Simulation summary

We ran r2SCAN+rVV10 on rev-vdW-DF2 geometries on an ordered monolayer of the carboxylic acid C8H8O2 (R-COOH → RCOO* + H*, R = benzyl, H* on a surface anion) on TiO$_{2}$ (anatase, (101) surface, no adsorbates) (areal density 5.17 nm⁻², 2-molecule supercell) (remark: not checked against measurements) and found that its reaction energy per molecule (from the uncoated surface and the gas, negative if favourable) is -1.58 eV.
We ran optB88-vdW on rev-vdW-DF2 geometries on an ordered monolayer of the thiol C12H10S (R-SH → RS* + H*, R = biphenyl-4-yl, H* on a surface anion) on bare rutile SnO2(110) (4.66 molecules per nm², 2 per cell) (remark: not checked against measurements; sensitive to the slab's thickness) and found that its reaction energy per molecule (from the uncoated surface and the gas, negative if favourable) is -2.21 eV.
When an ordered monolayer of the phosphonic acid C7H9O3P (R-PO(OH)2 → RPO3H* + ½ H2, R = benzyl) on pristine (0001) facet of Co (areal density 4.76 nm⁻², 2-molecule supercell) is calculated with rev-vdW-DF2 (remark: not checked against measurements), the reaction energy per molecule (from the uncoated surface and the gas, negative if favourable) is -2.16 eV, the reaction energy per area (from the uncoated surface and the gas, negative if favourable) is -10.3 eV/nm² and the work function of the uncoated surface is 5.23 eV.
We ran BEEF-vdW on rev-vdW-DF2 geometries on an ordered monolayer of the carboxylic acid C7H6O2 (R-COOH → RCOO* + H*, R = phenyl, H* on a surface anion) on bare tetragonal SrTiO3(001), TiO2-ended (areal density 3.3 nm⁻², 1-molecule supercell) (remark: not checked against measurements) and found that its reaction energy per molecule (from the uncoated surface and the gas, negative if favourable) is -2.12 eV.
We ran rev-vdW-DF2 on an ordered monolayer of the thiol C6H5F9S (R-SH → RS* + ½ H2, R = 1H,1H,2H,2H-perfluorohexyl) on pristine (111) facet of Ir (areal density 2.24 nm⁻², 1-molecule supercell) (remark: not checked against measurements; a thicker slab probably binds a little more strongly) and found that its reaction energy per molecule (from the uncoated surface and the gas, negative if favourable) is -2.18 eV and its reaction energy per area (from the uncoated surface and the gas, negative if favourable) is -4.9 eV/nm².
We ran rev-vdW-DF2 on an ordered monolayer of the alcohol C4H10O (R-OH → RO* + H*, R = butyl, H* on a surface anion) on bare rutile GeO2(110) (2.8 molecules per nm², 1 per cell) (remark: not checked against measurements; sensitive to the slab's thickness) and found that its reaction energy per molecule (from the uncoated surface and the gas, negative if favourable) is -1.80 eV and its reaction energy per area (from the uncoated surface and the gas, negative if favourable) is -5.1 eV/nm².
When an ordered monolayer of the phosphonic acid C6H7O3P (R-PO(OH)2 → RPO3H* + H*, R = phenyl, H* on a surface anion) on bare monoclinic ZrO2(001) (3.73 molecules per nm², 1 per cell) is calculated with optB88-vdW on rev-vdW-DF2 geometries (remark: not checked against measurements; the surface may rebuild to a lower form; includes a rearrangement of the surface), the reaction energy per molecule (from the uncoated surface and the gas, negative if favourable) is -3.77 eV.
We ran rev-vdW-DF2 on an ordered monolayer of the carboxylic acid C11H5F17O2 (R-COOH → RCOO* + ½ H2, R = 1H,1H,2H,2H-perfluorodecyl) on pristine (111) facet of Al (areal density 2.9 nm⁻², 1-molecule supercell) (remark: not checked against measurements; a thicker slab binds a little more weakly) and found that its reaction energy per molecule (from the uncoated surface and the gas, negative if favourable) is -2.43 eV and its reaction energy per area (from the uncoated surface and the gas, negative if favourable) is -7.1 eV/nm².